First-principles data

Al3Ru2 in I4/mmm by DFT (LDA) → density of electronic states g(E) within roughly 0.4 eV on either side of the Fermi level 0.344 states/eV per atom
Co3Mn(11-20) surface in P-6m2, 7.3 Å slab by DFT-PBEsol (remark: doubtful) → density of electronic states g(E) within roughly 0.2 eV on either side of the Fermi level 1.159 states/eV per atom, DOS spin polarization near EF -26.06 %, largest local spin magnetic moment μ_spin 3.494 Bohr magnetons
Ga3InN2As2(0 1 0) surface in Cm, 9.0 Å slab by DFT-PBEsol (remark: doubtful: the gap is so narrow that the bands may be crossed or inverted) → calculated bandgap 0.1 eV
Sc3IrGa5 in P-62m, (10-10) surface, 11.4 Å film by DFT-PBEsol → WF 3.7 eV